DFT results

compound	space group	functional	largest lasting moment of a d shell in the paramagnet [μB]	largest instantaneous moment of a d shell [μB]	mass enhancement of the quasiparticles
PdNi3Co4	P-6m2	PBEsol+DMFT	1.065	1.700	2.555